Simulation summary

silanol-terminated SiO₂ (α-cristobalite, (101) face) with 4.9 single ≡Si–OH sites per nm², Si atom (in a molecule with no bond to the surface; bonded to 4 O) of intact adsorbed Si(OEt)4, 0.61 nm⁻² coverage; r2SCAN ΔSCF on r2SCAN+rVV10 geometries (remark: not checked against measurements); core-level Si 2p3/2 binding-energy shift (relative to Si bonded to 4 O in gaseous Si(OEt)4): 0.88 eV; initial-state part of the Si 2p3/2 shift (relative to Si bonded to 4 O in gaseous Si(OEt)4): 1.50 eV; final-state (screening) part of the Si 2p3/2 shift (relative to Si bonded to 4 O in gaseous Si(OEt)4): -0.62 eV
fluorinated m-HfO₂(001) with 7.6 bridging F/nm², Si atom (in C3H9Si; bonded to 3 C, and to O of the surface) of reacted SiMe3Cl (split into C3H9Si (on O) and Cl (on Hf)), 0.95 nm⁻² coverage; PBEsol ΔSCF on r2SCAN+rVV10 geometries (remark: not checked against measurements; one of several forms of this termination; the surface is metastable, as it has a lower form; other products may be lower); Si 2p3/2 core-electron binding energy shift (ΔCEBE) from the Si site with 3 C and one Cl as bonded neighbours in an isolated SiMe3Cl molecule: -0.56 eV
clean C54-TiSi₂(001), Si atom (in Cl2Si2; bonded to Cl and Si, and to 2 Si and 2 Ti of the surface; one of 2 alike) of reacted Si2Cl6 (split into Cl2Si2 (on Si and Ti), 3 × Cl (on Ti) and Cl (on Si and Ti)), 0.64 nm⁻² coverage; RPBE ΔSCF on r2SCAN+rVV10 geometries (remark: not checked against measurements; the thin slab distorts; the surface is metastable, as it has a lower form; other products may be lower); Si 2p3/2 core-level shift relative to Si bonded to 3 Cl and one Si in gas-phase Si₂Cl₆ after adding the work function of the adsorbate-free surface: -5.48 eV
amorphous InGaZnO4 with 6.9 OH per nm², Si atom (bonded to 4 Cl, and to 2 O of the surface) of intact adsorbed SiCl4, coverage 0.86 per nm²; HSE06 ΔSCF on r2SCAN+rVV10 geometries (remark: not checked against measurements; one small patch, and a learned potential made the glass; the surface is metastable, as it has a lower form; at best metastable, as a reacted form is lower); shift in Si 2p3/2 core ionisation energy relative to silicon attached to 4 Cl in SiCl₄ gas: -1.83 eV
bare Rh(111) slab, Si atom (in Cl2Si; bonded to 2 Cl, and to 3 Rh of the surface) of reacted SiH2Cl2 (split into Cl2Si (on Rh) and 2 × H (on Rh)), 1.01 nm⁻² coverage; r2SCAN ΔSCF on r2SCAN+rVV10 geometries (remark: not checked against measurements; other products may be lower); work-function-corrected Si 2p3/2 BE shift (adsorbate-free surface Φ added) relative to Si coordinated by 2 H and 2 Cl in gas-phase SiH₂Cl₂: -3.29 eV; ΔEB(Si 2p3/2), initial-state part (vs. Si bound to 2 H and 2 Cl in gas-phase SiH₂Cl₂, adsorbate-free surface WF added): 0.20 eV; final-state (screening) part of the Si 2p3/2 shift (relative to Si bonded to 2 H and 2 Cl in gaseous SiH2Cl2, after adding the adsorbate-free surface's work function): -3.49 eV
Mo(110) slab with a p(2×1) array of O adatoms in threefold-coordinated hollows (½ monolayer), Si atom (bonded to 3 H and N) of intact adsorbed SiH3(NiPr2), 0.89 nm⁻² coverage; RPBE ΔSCF on r2SCAN+rVV10 geometries (remark: not checked against measurements; at best metastable, as a reacted form is lower); chemical shift of the silicon 2p3/2 binding energy relative to silicon bound to 3 H and N in SiH₃(NiPr₂) vapour, after adding the work function that the surface has before adsorption: -0.76 eV
β-Si3N4(0001) with 6.0 NH2 and 6.0 NH per nm², Si atom (bonded to 2 F, and to N of the surface) of intact adsorbed SiF2, coverage 0.67 per nm²; r2SCAN ΔSCF on r2SCAN+rVV10 geometries (remark: not checked against measurements; at best metastable, as a reacted form is lower); shift in Si 2p3/2 core ionisation energy relative to silicon attached to 2 F in SiF₂ gas: -4.82 eV; Si 2p3/2 BE shift, initial-state part (reference: Si bonded to 2 F in gas-phase SiF₂): -2.72 eV; electronic relaxation part of the silicon 2p3/2 XPS shift, referenced to Si attached to 2 F in SiF₂ vapour: -2.10 eV
clean (010) face of orthorhombic NiSi (Pnma, shortest axis b), Si atom (bonded to 2 H and N, and to Ni of the surface) of intact adsorbed trisilylamine, 0.89 nm⁻² coverage; RPBE ΔSCF on r2SCAN+rVV10 geometries (remark: not checked against measurements; the thin slab distorts; the surface is metastable, as it has a lower form; partly dissociated, with a bond stretched by over 18%; at best metastable, as a reacted form is lower); chemical shift of the silicon 2p3/2 binding energy relative to silicon bound to 3 H and N in SiH₃(NSi₂H₆) vapour, after adding the work function that the surface has before adsorption: -1.92 eV
clean (100) surface of silicon with p(2×2) ordering of buckled dimers, Si atom (in C6H16NSi; bonded to 2 H and N, and to Si of the surface) of reacted SiH3(NiPr2) (split into C6H16NSi (on Si) and H (on Si)), 0.85 nm⁻² coverage; HSE06 ΔSCF on r2SCAN+rVV10 geometries (remark: not checked against measurements; other products may be lower); Si 2p3/2 core-electron binding energy shift (ΔCEBE) relative to Si attached to 3 H and N in an isolated SiH₃(NiPr₂) molecule: -0.31 eV
clean (0001) face of Al₂O₃ in the alpha phase, Si atom (in C3H9Si; bonded to 3 C, and to O of the surface) of the adsorbed product of the step SiMe3Cl → SiMe3* + Cl*, 0.73 nm⁻² coverage; HSE06 ΔSCF on r2SCAN+rVV10 geometries (remark: not checked against measurements; the product may have lower forms); Si 2p3/2 core-electron binding energy shift (ΔCEBE) from the Si site with 3 C and one Cl as bonded neighbours in an isolated SiMe3Cl molecule: -1.03 eV
bare (1̄11) surface of monoclinic ZrO₂, Si atom (in SiH3; bonded to 3 H, and to 2 Zr of the surface) of reacted Si2H6 (split into SiH3 (on O) and SiH3 (on Zr)), 0.75 nm⁻² coverage; r2SCAN ΔSCF on r2SCAN+rVV10 geometries (remark: not checked against measurements; other products may be lower); Si 2p3/2 BE shift (reference: Si attached to Si and 3 H in Si₂H₆ vapor): -2.39 eV; Si 2p3/2 chemical shift in the initial-state approximation, referenced to silicon bonded to 3 H and one Si in the free Si₂H₆ molecule: -0.67 eV; relaxation contribution to the Si 2p3/2 chemical shift, referenced to silicon bonded to 3 H and one Si in the free Si₂H₆ molecule: -1.72 eV
bare Ir(111) slab, Si atom (bonded to H and 3 N) of intact adsorbed SiH(NMe2)3, 0.98 nm⁻² coverage; r2SCAN ΔSCF on r2SCAN+rVV10 geometries (remark: not checked against measurements; at best metastable, as a reacted form is lower); core-level Si 2p3/2 binding-energy shift (relative to Si bonded to H and 3 N in gaseous SiH(NMe2)3, after adding the adsorbate-free surface's work function): 0.55 eV; initial-state part of the Si 2p3/2 shift (relative to Si bonded to H and 3 N in gaseous SiH(NMe2)3, after adding the adsorbate-free surface's work function): 2.71 eV; final-state (screening) part of the Si 2p3/2 shift (relative to Si bonded to H and 3 N in gaseous SiH(NMe2)3, after adding the adsorbate-free surface's work function): -2.16 eV
O-precovered Ru(0001) (0.25 ML, hcp sites, 2×2), Si atom (in Cl2Si; bonded to 2 Cl, and to O and Ru of the surface) of reacted SiCl4 (split into Cl2Si (on O and Ru) and 2 × Cl (on Ru)), 0.99 nm⁻² coverage; r2SCAN ΔSCF on r2SCAN+rVV10 geometries (remark: not checked against measurements; other products may be lower); XPS chemical shift of Si 2p3/2 vs. Si bonded to 4 Cl in SiCl₄(g) (adsorbate-free surface work function added): -4.19 eV; initial-state Si 2p3/2 binding energy shift (vs. Si bound to 4 Cl in gaseous SiCl₄, work function of the adsorbate-free surface added): -1.48 eV; relaxation contribution to the Si 2p3/2 chemical shift relative to Si bonded to 4 Cl in the free SiCl₄ molecule, after addition of the adsorbate-free substrate's work function: -2.71 eV
TiN(111) with a mixed O/OH termination (O:OH = 2:1) filling all sites of the next N layer, Si atom (in C7H18NSi, which has no bond to the surface; bonded to N and 3 C) of reacted trimethyl(pyrrolidino)silane (turned into C7H18NSi (with H from the slab, with no bond to the surface)), 1.08 nm⁻² coverage; RPBE ΔSCF on r2SCAN+rVV10 geometries (remark: not checked against measurements; an idealized termination; other products may be lower; the hole is probably overscreened in this small cell; a charge-transfer final state, so the main line may lie higher); core-level Si 2p3/2 binding-energy shift (relative to Si bonded to N and 3 C in gaseous SiMe3(NC4H8), after adding the adsorbate-free surface's work function): 0.50 eV
CoSi₂(111) (bare, Si-Co-Si termination), Si atom (in H7NSi3; bonded to 2 H and N, and to Co of the surface; one of 2 alike) of reacted trisilylamine (split into H7NSi3 (on Co and Si), H (on Co) and H (on Co and Si)), 0.91 nm⁻² coverage; r2SCAN ΔSCF on r2SCAN+rVV10 geometries (remark: not checked against measurements; other products may be lower); chemical shift of the silicon 2p3/2 binding energy relative to silicon bound to 3 H and N in SiH₃(NSi₂H₆) vapour, after adding the work function that the surface has before adsorption: -1.53 eV; initial-state part of the Si 2p3/2 shift (relative to Si bonded to 3 H and N in gaseous SiH3(NSi2H6), after adding the adsorbate-free surface's work function): 1.29 eV; final-state (screening) part of the Si 2p3/2 shift (relative to Si bonded to 3 H and N in gaseous SiH3(NSi2H6), after adding the adsorbate-free surface's work function): -2.82 eV
dimerized (100) surface of Si₀.₅Ge₀.₅ with (2×1) periodicity and one hydrogen atom adsorbed on each dimer atom, Si atom (in Cl2Si; bonded to 2 Cl, and to Si and Ge of the surface) of reacted SiCl2 (inserted into a surface Ge-Si bond), 0.82 nm⁻² coverage; HSE06 ΔSCF on r2SCAN+rVV10 geometries (remark: not checked against measurements; one random arrangement of the alloy; other products may be lower); shift in Si 2p3/2 core ionisation energy relative to silicon attached to 2 Cl in SiCl₂ gas: -3.46 eV
bare W(110) slab, Si atom (in C5H16NSi2; bonded to N and 3 C) of reacted SiMe3(NHSiMe3) (split into C5H16NSi2 (on W) and CH3 (on W)), 0.88 nm⁻² coverage; PBEsol ΔSCF on r2SCAN+rVV10 geometries (remark: not checked against measurements; other products may be lower); core-level Si 2p3/2 binding-energy shift (relative to Si bonded to N and 3 C in gaseous SiMe3(NHSiMe3), after adding the adsorbate-free surface's work function): 0.00 eV
bare bixbyite In2O3(111), Si atom (in C3H9Si; bonded to 3 C, and to O of the surface) of the adsorbed product of the step SiMe3(NMe2) → SiMe3* + NMe2*, coverage 0.56 per nm²; r2SCAN ΔSCF on r2SCAN+rVV10 geometries (remark: not checked against measurements; the product may have lower forms); Si 2p3/2 core-electron binding energy shift (ΔCEBE) from Si attached to N and 3 C in an isolated Me3SiNMe2 molecule: 0.04 eV; initial-state part of the Si 2p3/2 shift (relative to Si bonded to N and 3 C in gaseous SiMe3(NMe2)): 1.03 eV; final-state (screening) part of the Si 2p3/2 shift (relative to Si bonded to N and 3 C in gaseous SiMe3(NMe2)): -0.99 eV